{"formula": "Ir2NiCu2Al3", "sg": "Cmm2", "case": "Co substituting for Ni, 1 in 4", "xc": "PBEsol", "electronic DOS in a window of about ±0.4 eV centered on the Fermi energy [states/eV per atom]": 0.563, "spin polarization near the Fermi level [%]": -9.90, "cell spin magnetic moment [μB]": 1.817, "largest local spin magnetic moment μ_spin [μB]": 1.582}
{"formula": "monoclinic Sn5Se5S", "sg": "#12", "xc": "r2SCAN", "length of lattice vector a [Å]": 13.04, "lattice constant b [Å]": 5.809, "c-axis lattice parameter [Å]": 8.269, "density ρ [g/cm^3]": 5.712, "mean nearest-neighbour distance [Å]": 2.845, "interaxial angle β in the conventional cell [°]": 108.7}
{"formula": "(11-20) rhombohedral Nb2CSb surface", "sg": "#166", "case": "6.5 Å thick film", "xc": "MS-PBEl", "workfunction [eV]": 3.89}
{"formula": "(11-20) hexagonal CaAlAsO surface", "sg": "#186", "case": "5.8 Å thick film", "xc": "LDA", "ionization energy [eV]": 4.69}